Calculated properties

LuMn4C4 [I4/m] by DFT (r2SCAN) → maximum local magnetic moment 1.74 Bohr magnetons, Js 0.00 T, unsigned degree of spin polarisation at EF 0.00 %, ferromagnetic stabilization energy relative to the lowest competing magnetic order -24 meV per magnetic atom
Hf3P4 [Pnma] by r²SCAN+rVV10 → mass per unit volume 8.77 g cm⁻³, signed distance to the hull of all other phases (positive above) 215 meV atom⁻¹, cohesive energy (E_coh) 5.96 eV atom⁻¹, Fermi-level density of states 0.44 per eV per atom
MnAlGe2 [Cmcm] by DFT (r2SCAN) → maximum local magnetic moment 2.19 Bohr magnetons, Js 0.00 T, unsigned degree of spin polarisation at EF 0.00 %, ferromagnetic stabilization energy relative to the lowest competing magnetic order -62 meV per magnetic atom
CaPtW3O12 [R-3] by DFT (r2SCAN) → magnetic moment 0.00 Bohr magnetons per atom
Mg7Zn2Fe21O39N [Cm] by DFT (r2SCAN) → cell volume per atom 10.7 Å^3/atom
Co3ZrO5 [P2_1/c] by r²SCAN+U+rVV10 → mass per unit volume 5.96 g cm⁻³, signed distance to the hull of all other phases (positive above) 46 meV atom⁻¹
Ni4Pd13Sn3 [Imma] by DFT (r2SCAN) → B0 167 GPa
SrAuSb [P63/mmc] by r²SCAN+rVV10 → mass per unit volume 8.13 g cm⁻³, signed distance to the hull of all other phases (positive above) -133 meV atom⁻¹, cohesive energy (E_coh) 3.85 eV atom⁻¹, Fermi-level density of states 0.03 per eV per atom
Mo4O5 [I4_1/amd], (001) slab by DFT (r2SCAN) → surface energy 3.15 J m-2
Li6Mn2O5F3 [C2/m] by r²SCAN+U → B0 107 GPa
Sr3BiMn2Ti2O12 [Cc] by DFT (r2SCAN) → maximum local magnetic moment 3.06 Bohr magnetons, Js 0.35 T, unsigned degree of spin polarisation at EF 100 %, ferromagnetic stabilization energy relative to the lowest competing magnetic order 24 meV per magnetic atom
Sr2La2Mn3AlSi4B12 [C2], (201) slab by DFT (r2SCAN) → surface energy 1.35 J m-2
Ru2VO6 [P2_1] by r²SCAN+U → cell volume per atom 10.2 Å^3/atom
Ru2IrO6 [Pnnm] by DFT (r2SCAN) → maximum local magnetic moment 0.59 Bohr magnetons, Js 0.00 T, unsigned degree of spin polarisation at EF 0.00 %, ferromagnetic stabilization energy relative to the lowest competing magnetic order -7.4 meV per magnetic atom
NaVSe2 [R-3m] by hybrid DFT (HSE06) → calculated Eg (direct) 0.82 eV
MoReOs8 [Amm2] by DFT (r2SCAN) → heat of formation -0.04 eV atom⁻¹
PtHfTeSe6 [P3m1] by r²SCAN+rVV10 → heat of formation -0.58 eV atom⁻¹
Cs2BaBr4 [I-42d] by DFT (r2SCAN) → cell volume per atom 39.8 Å^3/atom
YSi2N3 [Cmcm] by DFT (r2SCAN) → cell volume per atom 12.4 Å^3/atom
RuNbO5 [P-1] by r²SCAN+rVV10 → heat of formation -1.97 eV atom⁻¹
BaLaV2O6 [P42/mmc] by r²SCAN+U → heat of formation -3.09 eV atom⁻¹
YCo [P6_3/mmc], (21-30) slab by DFT (r2SCAN) → surface energy 1.41 J m-2
paramontroseite VO2 [Pnma] by r²SCAN+U → heat of formation -2.41 eV atom⁻¹; vs lab value: V2O4 (alpha, P21/c): formation enthalpy -1427.2 kJ/mol (298 K)
Bi2SnO4 [P1] by r²SCAN+rVV10 → cell volume per atom 17.5 Å^3/atom
Cs5Ge2TeS6 [P-1], (001) surface by DFT (r2SCAN) → surface energy 0.15 J m-2
MgGa2O2 [P3m1] by DFT (r2SCAN) → calculated electronic band gap 0.00 eV
AlPO4 [P2_1/c] by DFT (r2SCAN) → B0 84 GPa; vs lab value: AlPO4 (berlinite, P3121): bulk modulus 36 GPa (single crystal, isothermal, pressure derivative assumed 4, static compression)
Nb7C2 [P-1], non-spin-polarized by DFT (r2SCAN) → cell volume per atom 15.5 Å^3/atom
MgMn3CoNi3 [R-3m] by DFT (r2SCAN) → calculated electronic band gap 0.00 eV
Zr2Se5 [P2_1/m] by r²SCAN+rVV10 → mass per unit volume 5.50 g cm⁻³, cohesive energy (E_coh) 5.02 eV atom⁻¹
BaSe2S [Cmm2] by r²SCAN+rVV10 → mass per unit volume 5.07 g cm⁻³, signed distance to the hull of all other phases (positive above) 7 meV atom⁻¹, cohesive energy (E_coh) 3.96 eV atom⁻¹
Co2HfIn [Fm-3m] by DFT (r2SCAN) → cell volume per atom 15.3 Å^3/atom